{"compound": "amorphous InGaZnO4", "system": "Zn atom (bonded to 4 O; 3.66 Å from the defect) (the lower in shift of 2 such) at interstitial H (charge -1; as H on metal; nearest metals Ga at 1.6 Å, Ga at 2.1 Å, Zn at 3.3 Å, In at 3.3 Å and Ga at 3.3 Å)", "method": "DFT (r2SCAN)", "remark": "not checked against measurements; a learned potential made the glass; usually not the lowest form at this charge; without the cell's charged background, about 0.2 eV higher per unit of positive charge; with the core hole its sign may differ", "initial-state ΔBE(Zn 1s) vs. the Zn mean in the defect-free film [eV]": -0.35, "Zn 1s binding energy shift without final-state effects, relative to the same atom in the absence of the defect [eV]": -0.14}